Simulation summary

Formula  Space group  Theory  Result
Ba2AuO2Br  R-3m  r2SCAN+rVV10  mean atomic volume 27 A^3/atom
BeNa2Si5O12  No. 5  r2SCAN  mean atomic volume 10 A^3/atom
Cs2SeF6  No. 225  the RPA on formation and cohesion (on PBEsol's orbitals)  random-phase-approximation (RPA) formation energy -2.26 eV atom⁻¹; RPA cohesive energy 3.06 eV atom⁻¹
WCd2MgO6  No. 12  HSEsol  formation energy from the elements -1.9 eV atom⁻¹